amorphous InGaZnO4 of low density (5.53 g/cm³), Zn atom (bonded to 4 O; 3.25 Å from the defect) at interstitial H (charge -1; as H on metal; nearest metals Zn at 1.6 Å, In at 2.0 Å, Zn at 3.2 Å, Zn at 3.3 Å and In at 3.7 Å) by r²SCAN (remark: such values missed their lab check; a learned potential made the glass; usually not the lowest form at this charge) → C_Q(⁶⁷Zn) 22.5 MHz, quadrupolar asymmetry parameter η_Q 0.76